PET-MAD-S 1.6 (machine-learned potential) predicts that neutral Sc on the Zn site (site 2 of 3) in monoclinic Sc₃Pd₂Zn₇ [No. 12] (pure-element reservoirs, 36-atom supercell) has an E_f of 0.44 eV.